First-principles data

With HSE06, we obtain for monoclinic As3Ga3InN in Pm (biaxially strained by +3% in the (010) plane, cell otherwise fixed) a density of states within about 0.2 eV of the Fermi energy of 0.022 states/eV per atom, an energy difference ΔE with respect to the unstrained lattice of 22.58 meV/atom and a mean in-plane stress σ_∥ (positive = tensile) of 5.444 GPa. Calculations on B3As2Sb in P3m1 (-1.5% biaxial strain in the (10-10) plane) with HSE06 yield a calculated band-gap energy of 1.15 eV. With PBE0, we obtain for monoclinic V2S5 (vanadium pentasulfide) in P21/m a calculated band-gap energy of 0.98 eV. With HISS+SOC, we obtain for rhombohedral AuBaZn2 in R-3m a density of states within about 0.2 eV of the Fermi energy of 0.457 states/eV per atom and a Fermi velocity averaged over the Fermi surface of 6.469 10⁵ m/s. Calculations on Cs2PuBr5Cl in Cm with r2SCAN (remark: doubtful: it includes the strain energy of another functional's geometry) yield a heat of formation of -2.07 eV atom⁻¹. With HSE06, we obtain for CuZn5 in R32 a wavenumber of the lowest-lying optical phonon at the Brillouin zone centre (negative if imaginary) of 93.50 cm-1. Calculations on trigonal AuInPd4 in P3m1 (lattice parameters set to AuAg4In values) with OFR2 (remark: doubtful) yield a density of states within about 0.2 eV of the Fermi energy of 1.114 states/eV per atom. With vdW-DF3-opt2, we obtain for monoclinic HfSe2Te2Zr in P2/m a volume of 27.8 Å³/atom.